{"formula": "the gas-phase dissociative electron attachment e⁻ + PH2(NCO) → PH2 + NCO⁻", "xc": "PBE0-D3(BJ)//ωB97X-D3(BJ)", "remark": "not checked against measurements", "E_th (thermochemical, 0 K) [eV]": 0.13}
{"formula": "a shorted capacitor of wurtzite AlN (0001) between Al(111) electrodes", "case": "8 cation planes thick, fcc Al strained to fit the film, abrupt single-domain model, polarized from bottom to top, with one N moved from the film's outermost layer into the electrode at the top interface, one per 58 Å², neutral cell", "xc": "RPBE on r2SCAN+rVV10 geometries", "remark": "not checked against measurements; an electrode reconstructed", "energy cost of moving the N atom from the film into the electrode [eV]": 3.37}
{"formula": "gas-phase reaction Bi(OtBu)3 → Bi(OH)(OtBu)2 + Me2C=CH2", "xc": "transition-state theory on PBE0-D3(BJ)", "remark": "not checked against measurements", "log10 of the HPL rate constant k∞ in s⁻¹ at 200 °C": -11.1, "log10 of the HPL rate constant k∞ in s⁻¹ at 300 °C": -6.7, "log10 of the HPL rate constant k∞ in s⁻¹ at 400 °C": -3.6}
{"formula": "otherwise H-covered 3C-SiC(001)-2×1", "case": "band of the Si-H stretch of SiH bonded to two C and Si (one mode per cell) at the reacting site after the step C2H2(g) → C2H2* (at the two atoms of one dimer (bare Si and bare Si)), 1.5 nm² cell", "xc": "r2SCAN+rVV10", "remark": "the product may have lower forms", "mean bond length ⟨r⟩ of the stretching bonds [Å]": 1.492, "Cartesian force constant of the bonded pair projected onto the bond axis [eV/Å²]": 15.7}